Simulation summary

formula & space group & theory & small-sphere absorption in water over the 400–700 nm range [μm²/μm³] & small-sphere absorption in water over the 700–1350 nm range [μm²/μm³] \\
\hline
Ti3Se3S & P6_3/m & r2SCAN & 21 & 10 \\
Ca3Ni2Si7 & Cmmm & r2SCAN & 15 & 5.7 \\
Ru2NbSi & P4/mmm & r2SCAN & 9.4 & 5.9 \\
BaZn12 & I4/mmm & r2SCAN & 7.6 & 2.5 \\